First-principles data

transition-state theory on r2SCAN+rVV10 predicts that the reaction [C2H3O2]* + MoO2Cl2 → Cl* + [C2H3O2]MoO2Cl* at a full inhibitor layer of acetic acid (bound by AcOH → C2H3O2* + ½ H2; 7.4 per nm²) on bare W(110) surface (1.48 nm² cell, gas at 10 Pa) (remark: not checked against measurements; an unconfirmed saddle; the adsorbed precursor is ionized, so this holds only at about one per cell; the product can fall back, so it assumes a further step that takes 1 s; with estimated vibrations) has a lg(r_net / s⁻¹) per site, competing pathways excluded, T = 250 °C of -19.7, a lg(r_net / s⁻¹) per site, competing pathways excluded, T = 400 °C of -18.4 and a lg(r_net / s⁻¹) per site, competing pathways excluded, T = 550 °C of -17.6. transition-state theory on r2SCAN+rVV10 gives the reaction [C5H4N]* + Mo(NtBu)2(NMe2)2 → NMe2* + [C5H4N]Mo(NtBu)2(NMe2)* (Mo(NtBu)2(NMe2)2 = bis(tert-butylimido)bis(dimethylamido)molybdenum) at a full inhibitor layer of pyridine (bound by pyridine → C5H4N* + ½ H2; 4.6 per nm²) on bare Mo(110) surface (1.54 nm² cell, gas at 10 Pa) (remark: not checked against measurements; from a constrained structure, not a true saddle; the final products' energy is unknown; with estimated vibrations) a lg(r_net / s⁻¹) per site, competing pathways excluded, T = 150 °C of -57.2, a lg(r_net / s⁻¹) per site, competing pathways excluded, T = 250 °C of -47.5 and a lg(r_net / s⁻¹) per site, competing pathways excluded, T = 350 °C of -40.9. transition-state theory on r2SCAN+rVV10 gives the reaction [C4H9S]* + Hf(NO3)4 → NO3* + [C4H9S]Hf(NO3)3 at a full inhibitor layer of butanethiol (bound by BuSH → C4H9S* + ½ H2; 5.7 per nm²), less one molecule per cell, on bare Ru(0001) surface (1.57 nm² cell, gas at 10 Pa) (remark: not checked against measurements; from a constrained structure, not a true saddle; the adsorbed precursor is ionized, so this holds only at about one per cell; the top may be a constrained point on the way into the layer; with estimated vibrations) a lg(r_net / s⁻¹) per site, competing pathways excluded, T = 150 °C of -17.7, a lg(r_net / s⁻¹) per site, competing pathways excluded, T = 250 °C of -13.3 and a lg(r_net / s⁻¹) per site, competing pathways excluded, T = 350 °C of -10.4. transition-state theory on r2SCAN+rVV10 predicts that the reaction O-[C3H9Si]* + WCl5 → O-WCl4* + [C3H9Si]Cl at a full inhibitor layer of (dimethylamino)trimethylsilane (bound by SiMe3(NMe2) + H* → SiC3H9* + C2H7N; 2.8 per nm²) on a-SiO2 (4.1 OH/nm²) (1.45 nm² cell, gas at 10 Pa) (remark: not checked against measurements; one patch of a glass that a learned potential made; the slab has a lower form; with estimated vibrations) has a lg(r_net / s⁻¹) per site, competing pathways excluded, T = 250 °C of -14.2, a lg(r_net / s⁻¹) per site, competing pathways excluded, T = 400 °C of -11.1 and a lg(r_net / s⁻¹) per site, competing pathways excluded, T = 550 °C of -9.1. transition-state theory on rev-vdW-DF2//r2SCAN+rVV10 predicts that the reaction Si-H* + Si3H8 → Si-SiH2(SiH3)* + SiH4 on Si(100)-(2×1), with one H on each dimer atom (1.18 nm² cell, gas at 10 Pa) (remark: this method missed its lab check on sticking probabilities; with estimated vibrations) has a lg(r_net / s⁻¹) per site, competing pathways excluded, T = 150 °C of -21.6, a lg(r_net / s⁻¹) per site, competing pathways excluded, T = 250 °C of -17.7, a lg(r_net / s⁻¹) per site, competing pathways excluded, T = 350 °C of -15.0 and a lg(r_net / s⁻¹) per site, competing pathways excluded, T = 450 °C of -13.0. transition-state theory on rev-vdW-DF2//r2SCAN+rVV10 predicts that the reaction C3H9Si* + H2 → C3H10Si + H* at a full inhibitor layer of (dimethylamino)trimethylsilane (bound by SiMe3(NMe2) + H* → SiC3H9* + C2H7N; 2.7 per nm²) on a-Al2O3 (7.2 OH/nm²) (1.11 nm² cell, gas at 10 Pa) (remark: r2SCAN+rVV10 missed its lab check on layers' densities and losses; one patch of a glass that a learned potential made; the slab has a lower form; with estimated vibrations) has a lg(r_net / s⁻¹) per site, competing pathways excluded, T = 150 °C of -25.4, a lg(r_net / s⁻¹) per site, competing pathways excluded, T = 250 °C of -20.0, a lg(r_net / s⁻¹) per site, competing pathways excluded, T = 350 °C of -16.4 and a lg(r_net / s⁻¹) per site, competing pathways excluded, T = 450 °C of -13.8. transition-state theory on rev-vdW-DF2//r2SCAN+rVV10 gives the reaction [CH3S]* + MoCl5 → Cl* + [CH3S]MoCl4* at a full inhibitor layer of methanethiol (bound by MeSH → CH3S* + ½ H2; 6.2 per nm²), less one molecule per cell, on bare TiN(100) slab (1.78 nm² cell, gas at 10 Pa) (remark: not checked against measurements; from a constrained structure, not a true saddle; in the adsorbed product the ligand only bridges to the surface; its electronic state is in doubt; the adsorbed precursor is ionized, so this holds only at about one per cell; the product can fall back, so it assumes a further step that takes 1 s; the top may be a constrained point on the way into the layer; with estimated vibrations) a lg(r_net / s⁻¹) per site, competing pathways excluded, T = 250 °C of 1.3, a lg(r_net / s⁻¹) per site, competing pathways excluded, T = 400 °C of -2.3 and a lg(r_net / s⁻¹) per site, competing pathways excluded, T = 550 °C of -4.6. transition-state theory on rev-vdW-DF2//r2SCAN+rVV10 predicts that the reaction C2F3O2* + H2O → CF3COOH + OH* at a full inhibitor layer of CF3COOH (bound by CF3COOH + NH2* → C2O2F3* + NH3; 3.4 per nm²) on a-Si3N4 with 4.3 NH2/nm² and 4.3 NH/nm² (1.16 nm² cell, gas at 10 Pa) (remark: r2SCAN+rVV10 missed its lab check on layers' densities and losses; a higher saddle may lie on the way; its edge-sharing tetrahedra may be unusually reactive; one patch of a glass that a learned potential made; the loss may only thin the layer; the slab has a lower form) has a lg(r_net / s⁻¹) per site, competing pathways excluded, T = 150 °C of -1.9, a lg(r_net / s⁻¹) per site, competing pathways excluded, T = 250 °C of -1.6, a lg(r_net / s⁻¹) per site, competing pathways excluded, T = 350 °C of -1.3 and a lg(r_net / s⁻¹) per site, competing pathways excluded, T = 450 °C of -1.1. transition-state theory on ωB97M-V//r2SCAN+rVV10 predicts that the reaction O-[C6H11]* + Ru(EtCp)2 → O-Ru(EtCp)* + [C6H11]EtCp (Ru(EtCp)2 = bis(ethylcyclopentadienyl)ruthenium) at a full inhibitor layer of 3-hexyne (bound by hexyne + H* → C6H11*; 2.5 per nm²), less one molecule per cell, on a-HfO2 (6.7 OH/nm²) (1.19 nm² cell, gas at 10 Pa) (remark: not checked against measurements; crowded by its periodic images; one patch of a glass that a learned potential made; with estimated vibrations) has a lg(r_net / s⁻¹) per site, competing pathways excluded, T = 150 °C of -35.1, a lg(r_net / s⁻¹) per site, competing pathways excluded, T = 250 °C of -28.7 and a lg(r_net / s⁻¹) per site, competing pathways excluded, T = 350 °C of -24.4. transition-state theory on r2SCAN+rVV10 gives the reaction O-H* + HfCl4 → O-HfCl3* + HCl at a full inhibitor layer of butanethiol (bound by BuSH + OH* → C4H9S* + H2O; 3.1 per nm²) on a-Ta2O5 (4.7 OH/nm²) (1.27 nm² cell, gas at 10 Pa) (remark: not checked against measurements; an unconfirmed saddle; one patch of a glass that a learned potential made; the slab has a lower form; with estimated vibrations) a lg(r_net / s⁻¹) per site, competing pathways excluded, T = 150 °C of 2.9, a lg(r_net / s⁻¹) per site, competing pathways excluded, T = 250 °C of 4.0 and a lg(r_net / s⁻¹) per site, competing pathways excluded, T = 350 °C of 4.0. transition-state theory on rev-vdW-DF2//r2SCAN+rVV10 predicts that the reaction [C5H7O2]* + HfCp(NMe2)3 → NMe2* + [C5H7O2]Hf(C5H5)(NMe2)2* (HfCp(NMe2)3 = (cyclopentadienyl)tris(dimethylamido)hafnium) at a full inhibitor layer of acetylacetone (enol) (bound by Hacac → C5H7O2* + ½ H2; 2.7 per nm²), less one molecule per cell, on bare Cu(111) (1.48 nm² cell, gas at 10 Pa) (remark: not checked against measurements; a product has no bond to the surface, and might desorb; an unconfirmed saddle; the product can fall back, so it assumes a further step that takes 1 s; with estimated vibrations) has a lg(r_net / s⁻¹) per site, competing pathways excluded, T = 150 °C of -5.7, a lg(r_net / s⁻¹) per site, competing pathways excluded, T = 250 °C of -5.7 and a lg(r_net / s⁻¹) per site, competing pathways excluded, T = 350 °C of -5.8.